| compound | system | theory | remark | free-surface segregation energy from a substitutional site in bulk Rh (negative if bound) (solute at its most stable site on either fracture surface) [eV] |
|---|---|---|---|---|
| Al-doped Rh Σ5 (210)[001] symmetric tilt grain boundary (fcc) | A = 0.81 nm² per solute | DFT-r2SCAN | not checked against measurements; the host has moments that may be an artifact | -0.39 |